DFT results

monoclinic FeC2N2SeS in Cm, monoclinic by LDA (remark: not the ground state) => density of states within about 0.4 eV of the Fermi level 0.530 states/eV per atom, spin polarisation near the Fermi level -68.54 %, largest spin moment on one atom 3.101 μB
K2CdThTeS3 in Pm by PBEsol => hole mass (harmonic mean over directions) 0.533 m_e, shear modulus (Hill average) 13.47 GPa, Young's modulus (Hill average) 35.46 GPa, highest zone-centre vibration of the computed cell 275.3 cm⁻¹, energy of mixing from K2CdThTe4 and K2CdThS4 in the P2/m structure -13.68 meV/atom, Poisson's ratio (Hill average) 0.316
trigonal BiCaKI6 in P312, trigonal, -0.8% biaxial strain parallel to (0001) by r2SCAN => volume 46.6 Å³/atom
bcc platinum by PBEsol => density 21.31 g/cm³, mean distance to the nearest neighbour 2.703 Å, lattice constant a 3.121 Å, shortest distance from Pt to another atom 2.703 Å [lab value: Pt (native platinum, Fm-3m): density 21.45 g/cm³]
monoclinic IrCdRbBr4Cl2 in C2, monoclinic, +2.4% biaxial strain parallel to (100) by ωB97X => theoretical band gap 8.34 eV
cubic ordered In0.25Al0.75As in P-43m, cubic, under uniaxial strain of +1.6% in the [001] direction, other dimensions fixed by PET-MAD-S 1.6 (machine-learned potential) => energy relative to the unstrained cell 1.959 meV/atom, uniaxial stress, positive in tension 1.561 GPa
monoclinic BiAuSr2O6 in C2/m, monoclinic, +1.6% biaxial (010) strain at constant perpendicular cell length by r2SCAN => lowest optical phonon at the zone centre (negative if imaginary) 73.95 cm⁻¹, mean electronic relative permittivity 4.983, long-wavelength refractive index (mean over directions) 2.232
orthorhombic AuC4N3 in Ima2, orthorhombic by PET-OMat-S+D3(BJ) (machine-learned potential) => formation energy 0.53 eV/atom
orthorhombic B4PAsSb2 in Amm2, orthorhombic by PET-MAD-S 1.6+D3(BJ) (machine-learned potential) => elastic Debye temperature 590.2 K
trigonal Cu3NaS2 in P-3m1, trigonal by PBEsol (remark: doubtful) => mean electronic relative permittivity 7.195, long-wavelength refractive index (mean over directions) 2.682
tetragonal RhMnBaP2 in I-4m2, tetragonal by r2SCAN+rVV10 => density of states within about 0.2 eV of the Fermi level 0.502 states/eV per atom
CaZnGa6 in P4/mmm by vdW-DF3-opt1 => density of states within about 0.2 eV of the Fermi level 0.337 states/eV per atom
tetragonal RhZrHf4 in P4/mmm, tetragonal by HSE06 => volume 20.9 Å³/atom
tetragonal SnPdBaSi2 in I4mm, tetragonal by PBEsol (remark: without LO-TO splitting) => highest zone-center phonon 274 cm-1
orthorhombic CSi2 in Imm2, orthorhombic by LDA => theoretical band gap 0.00 eV
tetragonal TiCaBaSe4 in P4/nbm, tetragonal by PBEsol => lowest optical phonon at the zone centre (negative if imaginary) 37.01 cm⁻¹, mean electronic relative permittivity 4.983, long-wavelength refractive index (mean over directions) 2.232, birefringence (extraordinary less ordinary index) -0.142
Rb2MoOBr5 in I4mm by LDA => largest spin moment on one atom 0.762 μB
Sc3InN4 in I4/mmm by PBEsol => volume 11.6 Å³/atom
FePb2 in P42/mnm by AM05+SOC (remark: not the ground state) => magnetic moment 0.52 μB/atom
tetragonal Rb2TeBr4 in I4/mmm, tetragonal by r2SCAN+SOC => formation energy -1.41 eV/atom
monoclinic ordered K3AgI0.5Br1.5 in C2, monoclinic by HSE06 => lowest optical phonon at the zone centre (negative if imaginary) 32.05 cm⁻¹
In4AlP4As in Imm2, +1.5% biaxial strain in the (010) plane by PET-OMAD-S (machine-learned potential) => lowest optical phonon at the zone centre (negative if imaginary) 49.87 cm⁻¹
orthorhombic Al6Os3Ti2Hf in Imm2, orthorhombic by vdW-DF3-opt1 => formation energy -0.48 eV/atom
cubic VLi3Se4 in P-43m, cubic by HSE06 => electron effective mass 2.05 m_e
orthorhombic BiSbO4 (bismuth antimonate) in Cmc21, orthorhombic by MACE-MPA-0+D3(BJ) (machine-learned potential) => lowest optical phonon at the zone centre (negative if imaginary) 62.01 cm⁻¹
monoclinic Sr6AsN in C2/m, monoclinic, ε_[100] = -3%, uniaxial by LDA => volume 34.8 Å³/atom
cubic Fe4RuTa in F-43m, cubic by HSE06 (remark: doubtful) => formation energy -0.09 eV/atom
B2 HfCo, with the lattice vectors of CoIn by r2SCAN => theoretical band gap 0.00 eV
Cu5Sn in P2/m by r2SCAN+SOC => theoretical band gap 0.00 eV [lab value: Cu5Sn (phase not stated): band gap 0 eV (metallic, no gap)]
tetragonal ordered Mg0.5Cd0.5S in P-4m2, tetragonal by B3PW91 => theoretical band gap 3.32 eV
orthorhombic In4NAs3 in Pmm2, orthorhombic by HSE03 => density of states within about 0.2 eV of the Fermi level 0.023 states/eV per atom
In2Al2PAs3 in Cm by PBEsol => volume 24.7 Å³/atom